Simulation summary

trigonal CdSn<sub>4</sub>Te<sub>5</sub> (space group P3m1) by DD-RSH-CAM with spin-orbit coupling -> theoretical band gap 0.62 eV
HoYRu2B4 (space group Pmc21, No. 26) by r2SCAN meta-GGA (remark: 4f moments left out) -> magnetic moment 0.00 μB/atom
monoclinic Ga<sub>2</sub>OY<sub>6</sub> (space group P2<sub>1</sub>/c) by r2SCAN meta-GGA -> density 5.10 g/cm³, energy above competing phases 50 meV/atom, cohesive energy 4.72 eV/atom, states at Fermi level 0.41 per eV per atom
rhombohedral Cu<sub>3</sub>Ga<sub>3</sub>Mo (space group R-3m) by r2SCAN meta-GGA -> volume 15.2 Å³/atom